{"formula": "LaBi2O4Br", "sg": "P4/mmm, No. 123", "xc": "HSE06", "calculated band gap [eV]": 2.08}
{"formula": "HfTiSi", "sg": "P-62m, No. 189", "xc": "PBEsol", "remark": "without LO-TO splitting", "highest optical phonon frequency at Γ [cm-1]": 444}